Calculated properties

an orthorhombic TaIrTe4 (001)/hexagonal Ti (0001) junction was studied in r²SCAN+rVV10, where its ideal work of separation equals 1.96 J/m2, its shortest interatomic distance across the interface equals 2.60 angstrom and its V_CPD equals -0.0783 eV.